Computed values

Calculations on the (101̄4) ScHf₂NbCo₈ surface in R3m (NSP calculation) with GGA-PBEsol yield a surface energy σ of 2.74 J m-2.
Calculations on Al₂Ge₂O₇ in C2/c with r2SCAN, without spin-orbit coupling, over all directions yield an effective mass of electrons of 0.41 mₑ.
With r2SCAN+rVV10, we obtain for Ruddlesden-Popper Ba₄Zr₃S₁₀ in I4/mmm a theoretical density of 4.27 g cm⁻³, a ΔE vs. competing phases of 13 meV atom⁻¹ and a cohesive energy of 5.57 eV atom⁻¹.
Calculations on the (201) Ca₂PbGe₂ surface in P4/mbm with r²SCAN yield a surface energy σ of 0.62 J m-2.
Calculations on Y3RuGe2 in Pnma with GGA-PBEsol yield a volume of 22.2 Å³ per atom.
Calculations on the (116) ThFe₂Ge₂ surface in I4/mmm with r²SCAN yield a work function φ of 3.81 eV.
With anisotropic Eliashberg theory in r2SCAN, we obtain for CaZn5 in P6/mmm an anisotropic Eliashberg T_c (r2SCAN) of 0.5 K.
With Boltzmann equation in r2SCAN, we obtain for Be₂PbGeSb₄ in I4̄ (remark: without scattering by electrons; metallic, and in good metals electrons carry most of the heat; the lattice part leaves out scattering by electrons, so may be too high) a ratio of the largest to the smallest principal lattice thermal conductivity at 300 K calculated with r2SCAN of 1.32, a lowest directional κ_L at 300 K (r2SCAN) of 10.94 W/m-K and an average κ_L at 300 K (BTE, r2SCAN) of 13.26 W/m-K.